DFT results

Nb₃Co₈Zn in P3m1
functional: PET-OMat-S (machine-learned potential)
C44: 60.95 GPa
Poisson's ratio (Voigt–Reuss–Hill average): 0.314
longitudinal sound speed in the polycrystalline material: 5.799 km/s
speed of sound (shear waves, polycrystal): 3.019 km/s
Debye temperature from elastic constants: 433.6 K

Ca₃YNP₂ in Immm
functional: MACE-MPA-0+D3(BJ) (machine-learned potential)
remark: without LO-TO splitting
top zone-centre optical mode: 509 cm^-1